Calculated properties

interstitial Si near the interface of SiO2 on Si3N4, 6.6 Å into the amorphous Si3N4 from interface 2, bonded to 4 N at charge +4, bonded to 1 H + 2 N + 1 Si at charge -2
functional: r2SCAN meta-GGA
remark: one site in one model; a metastable level in HSE06; the glass itself may hold the carrier; includes a wider rearrangement of the stack; the defect moves or rebonds away from this site; not converged with the cell's size; its depth differs with its charge; the same calculation in HSE06 missed its lab check
(0/-1) charge transition level above the VBM of amorphous Si3N4: 2.72 eV